First-principles data

compound	space group	case	method	remark	result
3C-carborundum	F-43m	(B_Si + V_C) complex, 3C polytype, charge +1, C3v symmetry, local vibrational mode: the only one, mostly of atoms other than the defect's B, 2-fold degenerate, in a phonon gap	r²SCAN	its lab check passed, but had no case like this	change in harmonic wavenumber when the defect's boron-11 atom is replaced by boron-10 1.5 1/cm
zinc-blende indium monophosphide	-	(Si_In + H_i) complex, charge 0, C3v symmetry, local vibrational mode: the highest of 7, mainly a stretch of Si-H	r²SCAN	-	deuterium isotopic shift Δν in the harmonic approximation (D substituted for the defect H) -541.1 1/cm; H/D wavenumber ratio in the harmonic approximation on deuteration of the defect 1.394; harmonic vibrational frequency shift on substituting ³⁰Si for the defect's ²⁸Si -1.8 1/cm
BN	F-43m	O on N's site next to interstitial H, charge 0, C3v symmetry, local vibrational mode: the 2nd highest of 2, a bend or wag of H across its bond to B, 2-fold degenerate	r²SCAN	-	deuterium isotopic shift Δν in the harmonic approximation (D substituted for the defect H) -504.8 1/cm; H/D wavenumber ratio in the harmonic approximation on deuteration of the defect 1.362
zinc-blende gallium monophosphide	-	(Cd_Ga + N_P) complex, charge -1, C3v symmetry, local vibrational mode: the 2nd highest of 2	r²SCAN	-	harmonic ¹⁴N → ¹⁵N isotope shift for the defect N atom -12.0 1/cm